HSE06-D3(BJ)//r2SCAN+rVV10 predicts that a neutral Sb atom on N's site in H-covered AlN(0001)-2×2 with N adatoms (1.00 nm² cell) (remark: r2SCAN+rVV10 missed its lab check; includes a rearrangement of the surface) has a segregation energy from the sixth atomic layer to an adatom's place (negative if favourable) of -7.23 eV, a segregation energy from the sixth atomic layer to the second atomic layer (negative if favourable) of -7.38 eV and a segregation energy from the sixth atomic layer to the fourth atomic layer (negative if favourable) of -0.73 eV.